With r2SCAN, we obtain for BaNiAl$_6$ in P4/mmm, No. 123 an avg. Bader charge (Ba) of 1.05 e, an avg. Bader charge (Ni) of -2.72 e and an avg. Bader charge (Al) of 0.28 e.
Calculations on Zr3CoAs2 in Pnma with r2SCAN yield an avg. Bader charge (Zr) of 1.34 e, an avg. Bader charge (Co) of -0.88 e and an avg. Bader charge (As) of -1.58 e.